formula & space group & method & result \\
\hline
Y$_{3}$IrPtAgIn$_{3}$ & No. 174 & DFT-r2SCAN & absolute value of the nuclear quadrupole coupling constant of indium 184 MHz; position of the highest-frequency peak in the indium NQR spectrum 30.2 MHz \\
CsK2MgF5 & Immm & DFT-r2SCAN & absolute value of the nuclear quadrupole coupling constant of potassium 2.24 MHz; position of the highest-frequency peak in the potassium NQR spectrum 1.16 MHz; electric field gradient (EFG) V$_{zz}$ at magnesium nuclei -0.46 ×10²¹ V/m²; asymmetry parameter of the electric field gradient at Mg 0.91; absolute value of the nuclear quadrupole coupling constant of magnesium 2.20 MHz; position of the highest-frequency peak in the magnesium NQR spectrum 0.591 MHz \\
HfPd & No. 63 & DFT-r2SCAN & absolute value of the nuclear quadrupole coupling constant of palladium 168 MHz; position of the highest-frequency peak in the palladium NQR spectrum 49.5 MHz \\
CaNiGe$_{2}$O$_{6}$ & No. 15 & r2SCAN+U & absolute value of the nuclear quadrupole coupling constant of nickel 2.78 MHz; position of the highest-frequency peak in the nickel NQR spectrum 1.41 MHz; electric field gradient (EFG) V$_{zz}$ at germanium nuclei -11.1 ×10²¹ V/m²; asymmetry parameter of the electric field gradient at Ge 0.62; absolute value of the nuclear quadrupole coupling constant of germanium 52.6 MHz; position of the highest-frequency peak in the germanium NQR spectrum 8.49 MHz \\